Formula, Symmetry, Case, Theory, Remark, Result
GeN8Si4Sn, Pm, uniaxially strained by +1% along [100], GGA-PBEsol, -, strain energy Es 0.637 meV/atom; axial stress under uniaxial loading (tensile positive) 1.888 GPa
KNaZnCdSbP, P3m1, -, mTASK, -, computed band gap 1.3 eV
γ-Cu9In4, -, -, PET-OMAD-S (machine-learned potential), without LO-TO splitting, highest optical phonon frequency at Γ 227 cm^-1
S4TaTe4W3, Pm, -, optPBE-vdW, -, computed band gap 0.0 eV
CFeGaLa2, P4/mmm, -, r²SCAN+rVV10, -, magnetic moment per atom 0.2 μB per atom
ZrMoSn2S8, C2/m, -1.2% uniaxial strain along [100], GGA-PBEsol, -, electronic density of states near the Fermi level (within about 0.4 eV) 0.449 states/eV per atom; strain energy Es 0.770 meV/atom; axial stress under uniaxial loading (tensile positive) -0.788 GPa
H6MgPbSr, P3m1, +1.2% [0001]/[1-100] shear strain, TM, -, photon energy at which the absorption coefficient reaches 10 μm⁻¹ 3.007 eV; reflectivity R(λ = 589 nm) 24.85 %; refractive index at a wavelength of 589 nm 2.988; extinction coefficient κ (λ = 589 nm) 0.000; refractive index at a wavelength of 193 nm 1.535; extinction coefficient κ (λ = 193 nm) 1.701
RuNi2Al3, P-3m1, +1.5% biaxial strain in the (11-20) plane, r²SCAN, -, electronic density of states near the Fermi level (within about 0.2 eV) 0.495 states/eV per atom; strain energy Es 5.805 meV/atom; mean in-plane stress (negative in compression) 4.842 GPa